Hg1 I4 Na2 (P-4m2) was studied in r2SCAN with spin-orbit coupling, where its linear-in-k spin-splitting parameter of the conduction band edge from r²SCAN equals 0.41 eV Å, its r²SCAN linear spin-splitting constant α_VBM equals 0.08 eV Å and its valley splitting at the valence band maximum (r2SCAN) equals 0.000 meV.